PET-OMat-S (machine-learned potential) predicts that Rb2LiIrBr6 (P-3m1) (-1.2% biaxial strain in the (11-20) plane) has a strain-induced change in total energy of 0.559 meV per atom and an average in-plane stress (σ_xx + σ_yy)/2 (tensile > 0) of -0.247 GPa. AM05 gives BePbSb₂ (I4̄2d) (+1% biaxial strain in the (100) plane) a volume of 29.3 A^3/atom. r2SCAN+D3(BJ) gives Hf₃Se₂ (I4/mmm) (+1.5% uniaxial strain along [110]) a minimum optical phonon frequency ω_min at the Γ point (imaginary modes negative) of 71.54 1/cm. MS2 predicts that TiCuZnAl (Pmmm) has a volume of 14.1 A^3/atom. DFT (PBEsol) gives SrCaAuZn (Amm2) a bulk modulus K of 38 GPa. PBEsol+DMFT predicts that Sr₂RuAgSi₂ (P4̄m2) has a highest long-lived on-site d-electron moment in the paramagnetic (PM) phase of 0.124 μ_B, a max. instantaneous d moment of 1.428 μ_B and a quasiparticle mass renormalization of 1.061. r2SCAN+D3(BJ)-ATM+SOC gives In₆P₃AsSb₂ (P3m1) (-1% uniaxial strain along [1-100]) a strain-induced change in total energy of 0.665 meV per atom and a σ (uniaxial, tension positive) of -0.737 GPa. DFT (PBEsol) gives KRbLi₂ZrTe₄ (P2) a volume of 33.9 A^3/atom. PET-OMAD-S (machine-learned potential) predicts that ZnInGaTe₄ (I4̄) (remark: without LO-TO splitting) has a highest optical phonon frequency at Γ of 215 1/cm. SOGGA predicts that NbW₂C₂N (Amm2) has an enthalpy of formation of -0.53 eV atom⁻¹. r2SCAN+D4 predicts that NaCN (Pnma) has a highest phonon frequency at q = 0 for the cell used in the calculation of 2160 1/cm. DFT (PBEsol) gives W₂RuNi (Pmm2) (-1% uniaxial strain along [001]) (remark: doubtful: the average over energy may be far from the value at the Fermi level itself, and can even change the other way) a mean density of states in a window of roughly ±0.2 eV centred on E_F of 0.879 states/eV per atom. HISS gives LiGa₃As₂Te₂ (P4̄m2) a computed electronic band gap of 1.77 eV. DFT (PBEsol) predicts that K₄InIBr₄ (I4/m) has a mean high-frequency relative permittivity of 3.459, a long-wavelength refractive index n_∞ averaged over polarisation directions of 1.860 and a refractive index difference n_e − n_o of 0.247. PET-OMat-S (machine-learned potential) gives Ba₂Ga₃Sn (Pmm2) a volume of 31.1 A^3/atom. SG4 predicts that In₅N₂PSbAs (Cm) has a volume of 22.4 A^3/atom. SevenNet-0 (machine-learned potential) gives MgYNO (Pmc21) a minimum optical phonon frequency ω_min at the Γ point (imaginary modes negative) of 98.63 1/cm. DFT (PBEsol) predicts that LiAg₂La₃O₆ (C2/m) has a static k value of 12.7. HSE06 hybrid DFT predicts that LaAu₂ZnGa (I4̄m2) (remark: doubtful: it includes the strain energy of another functional's geometry) has an enthalpy of formation of -0.64 eV atom⁻¹. r2SCAN+rVV10+SOC predicts that Ag₂TeI₆ (R3̄) has an enthalpy of formation of -0.46 eV atom⁻¹. r2SCAN+SOC gives Ta2WVC4 (Amm2) a volume of 10.7 A^3/atom. HSE06 hybrid DFT predicts that In₃V₂NiSe₆ (P6̄2m) has a magnetic moment per atom of 0.33 μB/atom. r2SCAN meta-GGA gives Pd₇Tl (I4/mmm) (remark: without LO-TO splitting) a highest optical phonon frequency at Γ of 200 1/cm. RPA@r2SCAN gives Ta₂WCu (Fm3̄m) an enthalpy of formation of 0.12 eV atom⁻¹.